DFT results

| Compound | Space group | System | Method | Atomic volume [A^3/atom] |
|---|---|---|---|---|
| Y₂TeSeF₂ | No. 12 | under biaxial strain of -0.5% in the (010) plane | DFT (LDA) | 21.2 |
| Ca3Al2S6 | R3 | - | DFT-PBEsol | 24.3 |